Computed values

Within LAK on r2SCAN geometries, an O atom (bonded to 2 In and 1 Zn; 2.95 Å from the defect) at an O vacancy holding one H (charge +1; as H on metal; the missing O was bonded to 1 In, 1 Ga and 2 Zn; nearest metals Ga at 2.0 Å, Zn at 2.2 Å, Zn at 2.4 Å, In at 3.0 Å and Ga at 3.1 Å) in amorphous InGaZnO4 (remark: such values missed their lab check; a learned potential made the glass) is found to have a ¹⁷O quadrupole coupling C_Q (eQV_zz/h) of 4.77 MHz.